First-principles data

When the elementary step SiHCl3* → SiCl3* + H* on CoSi(100) (Co/Si termination) precovered with 1.9 cyclopentadienyl (Cp) per nm² (surface cell area 1.56 nm²) is calculated with optB88-vdW//rev-vdW-DF2 (remark: the same calculation in rev-vdW-DF2 missed its lab check on clean surfaces' barriers), the barrier height from the adsorbed reactant to the transition state is 0.55 eV.